First-principles data

rhombohedral CoO2 in R-3m; DFT (r2SCAN); magnetic moment: 0.3 μB/atom
rhombohedral Ga2In3AsSb4 in R3m, uniaxial [0001] strain of -1.5%; HISS+SOC; cell volume per atom: 30 Å^3/atom
L12 Rh3Ta, uniaxial [110] strain of -3.6%; mTASK; theoretical band gap: 0.0 eV
orthorhombic ZnBeSe2 in Pmn2_1; GW (G0W0@r2SCAN); theoretical smallest direct gap: 3.573 eV